Calculated properties

1. regular Ge-Ge bond plus N near the GeO₂-on-Ge(001) interface, Ge side of interface 1, d = 1.1 Å: TASK (remark: one site in one model; a metastable level in HSE06; the defect moves or rebonds away from this site; includes a wider rearrangement of the stack; the same calculation in HSE06 missed its lab check) energy of the +1/0 charge transition level above the valence-band maximum of germanium 0.08 eV